PBE+U gives CdNiCl4 (I-4, tetragonal) (on the lattice of CdZnCl4) a largest spin moment on one atom of 1.553 μB.
PBE+U predicts that Ag2Fe2B2O7 (Cc, monoclinic) has a largest spin moment on one atom of 4.220 μB.
optB86b-vdW+U predicts that Li4MnCo3O8 (P2/m, monoclinic) (remark: doubtful: the run may have ended in a false, metastable or unconverged electronic or spin state) has a largest spin moment on one atom of 3.178 μB.
PBE+U predicts that Li3GdCl6 (C2/c, monoclinic) has a largest spin moment on one atom of 6.850 μB.